DFT results

Calculations on a Pca2_1 Hf0.5Zr0.5O2(111) ferroelectric capacitor with Rh(111) electrodes under short-circuit boundary conditions (6 cation planes thick, ordered alloy, fcc Rh strained to fit the film, abrupt single-domain model, polarization counted from cubic fluorite, polarized from bottom to top, with one O vacancy just above cation plane 4 from the bottom (by its place in the cubic fluorite), on a site that is fourfold in the bulk, one per 45 Å², neutral cell) with LDA on r2SCAN+rVV10 geometries (remark: not checked against measurements) yield an uncorrected E_form per vacancy with μ set by O2 at 0 K of 6.39 eV.